Calculated properties

[r2SCAN] InGa2Al2N5 [R3m, No. 160], under biaxial strain of -2.4% in the (11-20) plane: lattice strain perpendicular to the (11-20) planes = 1.593 %
[PBEsol] InNbC2 [P63mc, No. 186], under biaxial strain of +2.4% in the (11-20) plane: lattice strain perpendicular to the (11-20) planes = -1.986 %
[PBEsol] α-quartz SiO2 [P3221, No. 154], under biaxial strain of -1.5% in the (11-20) plane: lattice strain perpendicular to the (11-20) planes = 0.351 %
[PBE] CoCuSbP [P3m1, No. 156], under biaxial strain of +2% in the (11-20) plane: lattice strain perpendicular to the (11-20) planes = -2.083 %